Calculated properties

## Hf4CO (space group P21/c)
r2SCAN meta-GGA results
calculated band gap E_g: 0.00 eV

## cubic WIn31P32 (space group P-43m, cubic)
r2SCAN+rVV10 results
calculated density: 4.85 g/cm³
energy relative to competing phases: 46 meV per atom
crystal binding energy relative to isolated atoms: 3.50 eV atom⁻¹
DOS(E_F): 0.00 per eV per atom

## orthorhombic CoAl6 (space group Cmcm, orthorhombic)
r2SCAN meta-GGA results
calculated density: 3.57 g/cm³
energy relative to competing phases: 59 meV per atom
crystal binding energy relative to isolated atoms: 3.92 eV atom⁻¹
DOS(E_F): 0.42 per eV per atom

## triclinic K8Ag8Bi7AlCl40 (space group P-1, triclinic), (010) face
r2SCAN meta-GGA results
surface energy σ: 0.13 J/m²

## tetragonal Ba3Sn2O7 (space group I4/mmm, tetragonal), (001) face
r2SCAN+rVV10 results
semilocal EA: 1.41 eV
semilocal IP: 4.11 eV

## β-magnesium pyrovanadate
HSE06 hybrid DFT results
calculated band gap E_g: 4.20 eV

## monoclinic Hf2Fe7 (space group C2/m, monoclinic)
r2SCAN meta-GGA results
E_form: -0.14 eV atom⁻¹

## hexagonal SmCuSn (space group P63mc, hexagonal)
r2SCAN meta-GGA results
remark: 4f moments left out
net spin moment: 0.00 μ_B/atom